DFT results

Compound  Space group  Method  Result  lab value
H3 In1 O3  R-3, No. 148  PBEsol  E_f -1.3 eV/atom  H3 In1 O3 (Im-3): formation enthalpy = -1.33 eV/atom (298 K)
nantokite (CuCl)  -  HSEsol  calculated min. direct gap 2.29 eV  band gap = 3.4 eV (direct)
L12 CrPt3  Pm-3m  RPBE  spin magnetic moment of Cr 2.84 μ_B; spin magnetic moment of Pt 0.07 μ_B  ordered moment = 2.22 μB (for Cr, 300 K, ordered alloy), ordered moment = 0.27 μB (Cu3Au type, for Pt, ordered state)
Ba2NiWO6  Fm-3m  r²SCANh  Debye temperature 448 K  -